At the PBE0-D3(BJ)//ωB97X-D3(BJ) level, the gas-phase reaction Ru(C2H5)Cp(CO)2 + B(OH)(OSiH3)2 → Ru(OB(OSiH3)2)Cp(CO)2 + C2H6 (second reactant: a molecular model of boron's hydroxyl; surface modeled: silica) (remark: not checked against measurements) shows a transition-state enthalpy at 298 K (relative to the separated reactants, singlet path, step 1 of 2) of 140.5 kJ/mol.
According to ωB97M-V//ωB97X-D3(BJ), the vapor-phase oxidative addition (OA) step Co(CH2CHCH2)(CO)2 + H2 → CoH2(CH2CHCH2)(CO)2 (remark: this method missed its lab check on activation energies) has a transition-state enthalpy at 298 K (relative to the separated reactants, singlet path, step 2 of 2) of 22.8 kJ/mol.
At the CCSD(T)//ωB97X-D3(BJ) level, the vapor-phase oxidative addition (OA) step Ru(CO)3 + CH3CH2I → Ru(C2H5)I(CO)3 (remark: the same calculation in ωB97M-V missed its lab check on activation energies; a lower saddle may exist; part of the path wasn't followed, so the barrier may be higher; backside and radical paths weren't searched; its basis overbinds saddles with such heavy atoms, so the barrier is probably too low) shows a transition-state enthalpy at 298 K (relative to the separated reactants, singlet path) of -90.8 kJ/mol.
According to PBE0-D3(BJ)//ωB97X-D3(BJ), the gas-phase protolysis CoCp2 + HI → CoCpI + CpH (remark: the same calculation in ωB97M-V missed its lab check on activation energies) has a transition-state enthalpy at 298 K (relative to the separated reactants, doublet path, step 2 of 2) of 48.4 kJ/mol.
According to ωB97M-V//ωB97X-D3(BJ), the gas-phase ligand exchange SiBr4 + AlH3 → SiHBr3 + AlH2Br (remark: not checked against measurements) has a transition-state enthalpy at 298 K (relative to the separated reactants, singlet path, step 1 of 2) of 2.0 kJ/mol.
According to ωB97M-V//ωB97X-D3(BJ), the abstraction CoCl2(g) + SiH3(g) → CoCl(g) + SiH3Cl(g) (remark: this method missed its lab check on activation energies; the saddle lies below the separated products; part of the path wasn't followed, so the barrier may be higher) has a transition-state enthalpy at 298 K (relative to the separated reactants, triplet path) of -132.1 kJ/mol.
At the PBE0-D3(BJ)//ωB97X-D3(BJ) level, the gas-phase protolysis MoH2Cp2 + N2H4 → MoH(NH2NH)Cp2 + H2 (remark: the same calculation in ωB97M-V missed its lab check on activation energies; one step's saddle wasn't found in DFT) shows a transition-state enthalpy at 298 K (relative to the separated reactants, singlet path, step 1 of 2) of 251.9 kJ/mol.
At the PBE0-D3(BJ)//ωB97X-D3(BJ) level, the gas-phase ligand exchange Ru(Me-amd)2(CO)2 + Si2H6 → RuH(Me-amd)(CO)2 + CH3NC(CH3)N(CH3)SiH2SiH3 (Me-amd: N,N'-dimethylacetamidinate) (remark: not checked against measurements) shows a transition-state enthalpy at 298 K (relative to the separated reactants, singlet path, step 2 of 2) of 63.7 kJ/mol.
According to PBE0-D3(BJ)//ωB97X-D3(BJ), the gas-phase ligand exchange Ir(acac)(cod) + AlH3 → IrH(cod) + AlH2(acac) (acac: acetylacetonate, cod: 1,5-cyclooctadiene) (remark: not checked against measurements) has a transition-state enthalpy at 298 K (relative to the separated reactants, singlet path, step 2 of 2) of -176.9 kJ/mol.
According to r2SCAN-D4//ωB97X-D3(BJ), the gas-phase reaction Si(CH3)2(N(CH3)2)2 + Si(NH2)4 → Si(CH3)2(NH2)(N(CH3)2) + Si(NH2)3(N(CH3)2) (second reactant: a molecular model of an amino group; surface modeled: silicon nitride) (remark: not checked against measurements; one step's saddle wasn't found in DFT) has a transition-state enthalpy at 298 K (relative to the separated reactants, singlet path, step 1 of 2) of 114.1 kJ/mol.
At the PBE0-D3(BJ)//ωB97X-D3(BJ) level, the metathesis reaction TiCl4 + Al(C2H5)3 → Ti(C2H5)Cl3 + Al(C2H5)2Cl in the gas phase (remark: not checked against measurements) shows a transition-state enthalpy at 298 K (relative to the separated reactants, singlet path, step 1 of 2) of -21.9 kJ/mol.
According to r2SCAN-D4//ωB97X-D3(BJ), the gas-phase reaction Ru(cyclo[CHCHCHCHN])(EtCp) + Si(NH2)4 → Ru(EtCp)(NH2) + Si(NH2)3(cyclo[NCHCHCHCH]) (second reactant: a molecular model of an amino group; surface modeled: silicon nitride) (remark: not checked against measurements) has a transition-state enthalpy at 298 K (relative to the separated reactants, singlet path, step 1 of 2) of 76.6 kJ/mol.
According to PW6B95-D3(BJ)//ωB97X-D3(BJ), the gas-phase reaction NbBr5 + N2H4 → Nb(NH2NH)Br4 + HBr (remark: the same calculation in ωB97M-V missed its lab check on activation energies) has a transition-state enthalpy at 298 K (relative to the separated reactants, singlet path, step 1 of 2) of -37.0 kJ/mol.
According to PW6B95-D3(BJ)//ωB97X-D3(BJ), the gas-phase addition MoO2F2 + HCHO → Mo(HCOO)(OH)F2 (remark: not checked against measurements) has a transition-state enthalpy at 298 K (relative to the separated reactants, triplet path, step 2 of 2) of 241.6 kJ/mol.
According to r2SCAN-D4//ωB97X-D3(BJ), the gas-phase ligand exchange Cu(dmap)2 + BH3 → CuH(dmap) + BH2OCH(CH2N(CH3)2)(CH3) (dmap: 1-dimethylamino-2-propoxide) (remark: not checked against measurements) has a transition-state enthalpy at 298 K (relative to the separated reactants, doublet path, step 2 of 2) of -68.4 kJ/mol.
According to PBE0-D3(BJ)//ωB97X-D3(BJ), the metathesis reaction GaF3 + BH3 → GaHF2 + BH2F in the gas phase (remark: not checked against measurements) has a transition-state enthalpy at 298 K (relative to the separated reactants, singlet path, step 2 of 2) of -104.6 kJ/mol.
At the PBE0-D3(BJ)//ωB97X-D3(BJ) level, the gas-phase silylation Ir(EtCp)(cod) + SiH4 → Ir(SiH3)(cod) + EtCpH (EtCpH: 1-ethylcyclopentadiene, cod: 1,5-cyclooctadiene) (remark: not checked against measurements) shows a transition-state enthalpy at 298 K (relative to the separated reactants, singlet path, step 1 of 2) of 95.1 kJ/mol.
At the r2SCAN-D4//ωB97X-D3(BJ) level, the gas-phase silylation Pt(acac)2 + SiH4 → Pt(SiH3)(acac) + Hacac (Hacac: acetylacetone (enol), acac: acetylacetonate) (remark: not checked against measurements; a far lower saddle may exist) shows a transition-state enthalpy at 298 K (relative to the separated reactants, singlet path, step 1 of 2) of 101.8 kJ/mol.
According to ωB97M-V//ωB97X-D3(BJ), the gas-phase silylation Ir(acac)(CO)2 + SiH2Cl2 → Ir(SiHCl2)(CO)2 + Hacac (Hacac: acetylacetone (enol), acac: acetylacetonate) (remark: not checked against measurements) has a transition-state enthalpy at 298 K (relative to the separated reactants, singlet path, step 2 of 2) of 85.2 kJ/mol.
At the r2SCAN-D4//ωB97X-D3(BJ) level, the oxidative addition reaction [Rh(acac)] + SiH2Cl2 → [RhH(SiHCl2)(acac)] in the gas phase (acac: acetylacetonate) (remark: the same calculation in ωB97M-V missed its lab check on activation energies; a ground state's spin is unsure) shows a transition-state enthalpy at 298 K (relative to the separated reactants, singlet path, step 2 of 2) of -236.9 kJ/mol.
According to PBE0-D3(BJ)//ωB97X-D3(BJ), the gas-phase silylation Ir(acac)(CO)2 + SiH4 → Ir(SiH3)(CO)2 + Hacac (Hacac: acetylacetone (enol), acac: acetylacetonate) (remark: not checked against measurements) has a transition-state enthalpy at 298 K (relative to the separated reactants, singlet path, step 2 of 2) of 99.2 kJ/mol.
At the ωB97M-V//ωB97X-D3(BJ) level, the gas-phase ligand exchange Ti(N(CH3)2)4 + BH3 → TiH(N(CH3)2)3 + BH2N(CH3)2 (remark: not checked against measurements) shows a transition-state enthalpy at 298 K (relative to the separated reactants, singlet path, step 2 of 2) of -81.0 kJ/mol.
At the r2SCAN-D4//ωB97X-D3(BJ) level, the gas-phase reaction Si(OCH3)3(CH2CH2CH3) + Si(NH2)4 → Si(NH2)(OCH3)2(CH2CH2CH3) + Si(NH2)3(OCH3) (second reactant: a molecular model of an amino group; surface modeled: silicon nitride) (remark: not checked against measurements; a lower saddle may exist) shows a transition-state enthalpy at 298 K (relative to the separated reactants, singlet path, step 2 of 2) of 69.1 kJ/mol.